First-principles data

compound & space group & method & result \\
\hline
BaNiGe & Pnma, #62 & PBEsol & phonon contribution to the resistivity at room temperature along the best-conducting axis 79.10 μΩ-cm; ρ$_{max}$/ρ$_{min}$ over crystal directions 2.57; ρ$_{ph}$(77 K) from Ziman's resistivity formula 23.48 μΩ-cm; temperature coefficient of the phonon-limited resistivity at room temperature 0.349 % per K; τ$_{Drude}$(300 K) 10.0 fs; Drude plasma frequency ω$_p$ from PBEsol 2.04 eV \\
NiMn$_2$Ti$_3$(PO$_4$)$_6$ & R3, #146 & r2SCAN+U & heat of formation -2.6 eV per atom \\